SrTiO3 in the perovskite structure with 1 La and 1 Al substituting for Sr and Ti, respectively, per 4 f.u., lowest arrangement found, (001) film at +2% biaxial strain, space group P1, pseudocubic axes a ≤ b | r²SCAN+rVV10 (remark: this method missed its lab check; functionals disagree on how polar it is; for one orientation of the dopants; the cell is polar, so this may be a frozen ferroelectric's response; r2SCAN+rVV10 missed a lab check of how strain shifts anatase's soft mode; omits the quantum motion that keeps real SrTiO3 non-polar) | fraction of the c-axis ionic permittivity due to the soft mode 0.20
gaseous Te(tBu)Cl, name: (tert-butyl)chlorotellurium | ωB97M-V without VV10//ωB97X-D3(BJ) | molecular dipole moment 2.79 D
bixbyite In2O3 [Ia-3, no. 206], mercury-for-indium substitution, on the In site with 6 O neighbours at a mean 2.19 Å, net spin 1 μB at charge 0 and 0 μB at charge -1 | DFT-HSE06 (remark: the host also self-traps holes; such barriers missed their lab check, and real ones can be far lower) | nonradiative hole capture barrier in the Marcus approximation, charge state -1 before capture 0.15 eV
β-Si3N4 [P63/m], Hf on Si's site next to Mg on Si's site, charge 0 | DFT-r2SCAN | Q_N (Bader, single atom at r = 1.2 Å from the defect centre) -1.91 e | Q_N (Bader, single atom at r = 2.1 Å from the defect centre) -1.54 e | Q_N (Bader, single atom at r = 2.2 Å from the defect centre) -1.53 e | Q_N (Bader, single atom at r = 2.4 Å from the defect centre) -2.28 e | Q_N (Bader, single atom at r = 2.5 Å from the defect centre) -2.13 e | Q_Si (Bader, single atom at r = 2.8 Å from the defect centre) 3.10 e
Ge-Ge bond cleavage by HF in the germanium cluster model Ge(GeH3)(OH)2-GeH3 in water, 2 further explicit waters, etchant at 1 mol/L, direct path with no adduct | PBE0-D3(BJ)/SMD//B3LYP-D4 (remark: this method missed its lab check; in ωB97M-V/SMD it lies below a neighboring minimum, so is no barrier from that side) | G_rel of the 2nd TS (H transfer, 25 °C, reference: reactants at infinite separation) 121.3 kJ mol⁻¹
amorphous indium zinc oxide with an atomic In:Zn ratio of 1:5, Zn atom (neighbours O at 1.85, 1.97, 2.05 and 2.29 Å; nearest metal Zn at 2.67 Å; 2.03 Å from the defect) at an O vacancy (charge +2; the missing O was bonded to 4 Zn; nearest metals Zn at 1.9 Å, Zn at 2.0 Å, Zn at 2.1 Å, Zn at 2.9 Å and Zn at 3.3 Å) | LAK on r²SCAN geometries (remark: such values missed their lab check; a learned potential made the glass; the sign means little, as η is near 1) | C_Q(⁶⁷Zn) 39.5 MHz | electric field gradient asymmetry parameter 0.95
atomic H on the Mo(100) surface, 1.3 H atoms/nm², most stable site | r²SCAN+rVV10 on rescaled rev-vdW-DF2 geometries (remark: the same calculation in rev-vdW-DF2 missed its lab check on pure metals) | E_ads(H) vs. ½ H2(g) (exothermic if < 0) -0.84 eV
In interstitial near the amorphous HfO2/amorphous In3GaZn2O8 interface, 5.3 Å into the amorphous HfO2 from interface 1, bonded to 6 O at charge +3, bonded to 1 Hf + 4 O at charge +1, Fermi level at the VBM of amorphous In3GaZn2O8, against tetragonal In | DFT-r2SCAN (remark: one site in one model; includes a wider rearrangement of the stack; the defect moves or rebonds away from this site; not converged with the cell's size; not checked against measurements) | formation energy, charge state +2 0.22 eV | formation energy, charge state +1 1.48 eV
an intermediate of the gas-phase ligand exchange Rh(Me-amd)(CO)2 + AlCl3 → RhCl(CO)2 + Al(Me-amd)Cl2, singlet, with both the old and the new bonds; Me-amd: N,N'-dimethylacetamidinate | PW6B95-D3(BJ)//ωB97X-D3(BJ) (remark: not checked against measurements) | 298 K enthalpy referenced to the isolated reactants -183.2 kJ mol⁻¹
NbC [Fm-3m, no. 225], platinum diffusion by exchange with a vacancy, on C's site, paired with a vacancy of C | RPBE on r²SCAN geometries (remark: the same calculation in r2SCAN missed its lab check; the ideal crystal is unstable in this method) | Q at fixed vacancy concentration 2.85 eV
amorphous indium gallium zinc oxide with an atomic ratio of In:Ga:Zn = 3:2:1, O atom (bonded to 3 In and 1 Ga at 1.91 to 2.45 Å), defect-free, quenched sample 7 | HSE06 on r²SCAN geometries (remark: such values missed their lab check; a learned potential made the glass; the sign means little, as η is near 1) | oxygen-17 quadrupolar coupling C_Q -4.16 MHz
gas-phase dissociation SbCl3(SMe2) → SbCl3 + Me2S | ωB97M-V//ωB97X-D3(BJ) (remark: not checked against measurements) | dissociation energy at 0 K 0.40 eV
Si–O bond scission in Si(CH3)(OH)2-OSiH3, a molecular model of low-k organosilicate glass, via acidic hydrolysis with H3O⁺ in water, 4 further explicit waters, etchant at 1 mol/L, associative path | LC-ωPBE-D3(BJ)/SMD//B3LYP-D4 (remark: this method missed its lab check; probably too high, as the hydronium must stay beside the bond) | G_rel of the reactant complex (RC) at 25 °C, with the infinitely separated reactants set to zero 23.6 kJ mol⁻¹ | ΔG(INT) vs. separated reactants (adduct, 25 °C) 81.6 kJ mol⁻¹ | ΔG(TS2, Si–O cleavage + H transfer) vs. separated reactants at 25 °C 83.3 kJ mol⁻¹ | relative Gibbs energy of the post-reaction complex (25 °C, separated reactants as zero) 44.8 kJ mol⁻¹
W substituting for Al at the RuAl(110)/N-terminated TiN(111) coincidence interface, substituting on the most open Al site, one solute atom per 1.64 nm², matched at 13:21 surface cells, rotated by 11.3°, TiN strained by 1.7% and -1.2% | DFT-r2SCAN (remark: not checked against measurements; an idealized interface, with no sites tried inside the TiN) | segregation energy from substitutional solution in the RuAl bulk (negative when the solute is bound) 0.31 eV
Si-O bond breaking in silicon oxynitride (modeled by the cluster Si(NH2)2(OH)-OSiH3) by H2O with assistance from NH3 in aqueous solution, 3 further explicit waters, etchant at 1 mol/L, associative path | ωB97M-V/SMD//B3LYP-D4 (remark: this method missed its lab check) | relative electronic energy of intermediate 3 (adduct, separated reactants as zero) -79.8 kJ mol⁻¹ | 2-H-transfer TS4 electronic energy relative to the reactant asymptote -40.2 kJ mol⁻¹ | electronic energy of INT4 (adduct) relative to the separated reactants -61.7 kJ mol⁻¹ | electronic energy of the fifth transition state relative to the separated reactants (Si-O forms) -22.5 kJ/mol | relative electronic energy of adduct IM5 (separated reactants as zero) -98.0 kJ mol⁻¹ | electronic energy of the sixth transition state relative to the separated reactants, Si-O breaks -22.8 kJ mol⁻¹
amorphous indium gallium zinc oxide with an atomic ratio of In:Ga:Zn = 10:1:1, O atom (bonded to 4 In; 3.05 Å from the defect) at interstitial H (charge +1; as a hydroxyl; nearest metals In at 2.7 Å, In at 2.7 Å, In at 2.7 Å, In at 3.2 Å and In at 3.2 Å) | DFT-r2SCAN (remark: not checked against measurements; a learned potential made the glass; the structure isn't a minimum in HSE06; without the cell's charged background, about 0.2 eV higher per unit of positive charge; with the core hole its sign may differ) | initial-state contribution to the O 1s binding energy shift from the average over O atoms in the defect-free film 0.20 eV | change in the atom's initial-state O 1s binding energy on introducing the defect 0.25 eV